DFT results

formula, space group, case, functional, remark, result
YRhBC, P4/nmm, "Si_{C} center, 1 in 8", DFT-HSE06, -, N(E) within ~0.4 eV of EF 0.215 states/eV per atom
niobium tungsten molybdenum carbide Nb₂W₂Mo₃C₇, P3m1, -, DFT-PBEsol, -, N(E) within ~0.4 eV of EF 0.363 states/eV per atom; isotropic shear modulus μ (Hill approximation) 215.0 GPa; Young's modulus E in the Hill approximation 536.3 GPa; elastic stiffness c11 595.1 GPa; elastic stiffness c12 240.6 GPa; elastic stiffness c13 166.8 GPa
BaAu₄In₆ intermetallic, P6̄m2, "Hᵢ⁰ center, 33-atom cell", DFT-PBEsol, -, N(E) within ~0.4 eV of EF 0.359 states/eV per atom
Y6LuGaO, F-43m, -, vdW-DF2, -, N(E) within ~0.4 eV of EF 1.066 states/eV per atom
Mo6IrPt, Pm-3, -, DFT-r2SCAN, -, N(E) within ~0.4 eV of EF 1.047 states/eV per atom
Nb4Pd4SiGe3, Pm, -, DFT-r2SCAN, -, N(E) within ~0.4 eV of EF 0.540 states/eV per atom; formation energy referenced to the Pnma phases of NbPdSi and NbPdGe -0.846 meV/atom
TiCuAl, Amm2, "Li substituting for Cu (site 2 of 3), 1 in 12", DFT-PBEsol, -, N(E) within ~0.4 eV of EF 0.829 states/eV per atom; spin polarization ratio near the Fermi energy -3.53 %; total magnetization of the cell 11.34 μB; maximum local spin moment 0.898 μB
tantalum nickel telluride TaNiTe₂, Pmna, -, vdW-DF-C09, -, N(E) within ~0.4 eV of EF 0.468 states/eV per atom
Mg5NiRh5P, C2/m, close pair, DFT-r2SCAN, -, N(E) within ~0.4 eV of EF 0.303 states/eV per atom; binding energy Eb of the defect pair (negative for attraction) 0.102 eV
ScIBr, P2₁/m, "Se_{Br} center, 1 in 8", r2SCAN+D3(BJ)+SOC, -, N(E) within ~0.4 eV of EF 0.684 states/eV per atom
Mg₅Pd intermetallic, P31m, "Ni_{Pd} center, 1 in 12", DFT-r2SCAN, -, N(E) within ~0.4 eV of EF 0.371 states/eV per atom
tin germanide Sn₂Ge₃, C2/m, "Si_{Ge} center (site 2 of 3), 1 in 18", DFT-r2SCAN, "doubtful: the average over energy may be far from the value at the Fermi level itself, and can even change the other way", N(E) within ~0.4 eV of EF 0.081 states/eV per atom